Computed values

Crystal & Symmetry & Method & Harmonic mean of the directional hole effective masses [m₀] \\
\hline
B$_{7}$As$_{2}$Sb$_{5}$ & #160 & r²SCAN & 0.213 \\